DFT results

[HSE06 ΔSCF on r2SCAN+rVV10 geometries] am-SiO₂ with a surface OH concentration of 4.1 per nm², O atom (in C2H7O2Si; bonded to H and Si; donating an H bond to O) of the adsorbed product of the step O-SiMe(OMe)2* + H2O → O-SiMe(OH)(OMe)* + MeOH (earlier: SiMe(OMe)3 binds at O-H and loses OMe as MeOH), coverage 0.69 per nm² (remark: its lab check passed, but had no case like this; one small patch, and a learned potential made the glass; the surface is metastable, as it has a lower form; the product may have lower forms): O 1s core ionization energy (relative to the vacuum level of the surface with no adsorbate, calibrated using one experimental peak) = 537.90 eV, XPS chemical shift of O 1s from the substrate component = -0.27 eV
[PBEsol ΔSCF on r2SCAN+rVV10 geometries] clean (1̄11)-oriented monoclinic HfO₂ surface, O atom (bonded to C and Si, and to Hf of the surface) of intact adsorbed SiMe3(OMe), coverage 0.76 per nm² (remark: its lab check passed, but had no case like this): O 1s core ionization energy (relative to the vacuum level of the surface with no adsorbate, calibrated using one experimental peak) = 538.32 eV, XPS chemical shift of O 1s from the substrate component = 2.67 eV
[HSE06 ΔSCF on r2SCAN+rVV10 geometries] am-Al₂O₃ with a surface OH concentration of 7.2 per nm², surface O atom (bonded to 2 Al; 4.9 Å below the adsorbate-free surface's top heavy atom) beside reacted Zr(NEtMe)4 (turned into C12H33N4Zr (with H from the slab, on O)), coverage 0.45 per nm² (remark: its lab check passed, but had no case like this; one small patch, and a learned potential made the glass; the surface is metastable, as it has a lower form; other products may be lower): O 1s core ionization energy (relative to the vacuum level of the surface with no adsorbate, calibrated using one experimental peak) = 534.52 eV, XPS chemical shift of O 1s from the substrate component = -1.47 eV
[r2SCAN ΔSCF on r2SCAN+rVV10 geometries] hydroxylated wz-ZnO(0001) (5.6 μ-OH nm⁻²), surface O atom (bonded to 3 Zn, and to Ga of the adsorbate; 0.1 Å above the adsorbate-free surface's top heavy atom) beside the adsorbed product of the step O-H* + O-GaMe2* → (O)2GaMe* + CH4 (earlier: GaMe3 binds at O-H and loses Me as CH4), coverage 0.92 per nm² (remark: its lab check passed, but had no case like this; the slab has an unscreened polarization field; the slab's own field lowers the top's lines by roughly 0.2 eV against the substrate's; the product may have lower forms): O 1s core ionization energy (relative to the vacuum level of the surface with no adsorbate, calibrated using one experimental peak) = 532.35 eV, XPS chemical shift of O 1s from the substrate component = -0.93 eV, initial-state contribution to the O 1s core-level shift relative to the substrate peak = -0.97 eV
[r2SCAN ΔSCF on r2SCAN+rVV10 geometries] clean (1̄11)-oriented monoclinic ZrO₂ surface, surface O atom (bonded to 3 Zr, and to Ga of the adsorbate; 0.6 Å below the adsorbate-free surface's top heavy atom) beside intact adsorbed GaMe3, coverage 0.75 per nm² (remark: its lab check passed, but had no case like this): O 1s core ionization energy (relative to the vacuum level of the surface with no adsorbate, calibrated using one experimental peak) = 535.26 eV, XPS chemical shift of O 1s from the substrate component = 0.12 eV, initial-state contribution to the O 1s core-level shift relative to the substrate peak = 0.01 eV, final-state contribution to the O 1s core-level shift relative to the substrate peak = 0.11 eV